Calculations on Nb5Ge3B (P63/mcm, hexagonal) with r2SCAN meta-GGA yield a bulk modulus of 199 GPa.
With r2SCAN meta-GGA, we obtain for BaRh3Ge2 (Imma, orthorhombic) a net magnetic moment of 0.00 μB/atom.
Calculations on KGd(CO3)2 (C2/c, monoclinic) with r2SCAN+rVV10 yield a shear modulus of 26 GPa and a Young's modulus of 67 GPa.
With r2SCAN meta-GGA, we obtain for Na2GeS3 (P21/c, monoclinic) a density of 2.55 g/cm³, an energy above competing phases of -10 meV/atom and a cohesive energy of 3.47 eV/atom. In experiments on it, the density is 2.6 g/cm³ (monoclinic, calculated from lattice parameters, X-ray).
With r2SCAN meta-GGA, we obtain for a neutral O vacancy (VO) in Y2HfO5 (Cmcm, orthorhombic) (O-rich chemical potentials) a formation energy of 6.88 eV.
With r2SCAN meta-GGA, we obtain for a (10-11) slab of Ti2Nb2SiC3 (P63/mmc, hexagonal) a surface energy of 2.24 J/m2.
With r2SCAN meta-GGA, we obtain for a (100) slab of Pb8Zr4Ti3GeO24 (I4mm, tetragonal) an ionization energy of 5.35 eV.
With r2SCAN+rVV10, we obtain for Ga4PbSb2Te (I-42m) a net magnetic moment of 0.00 μB/atom.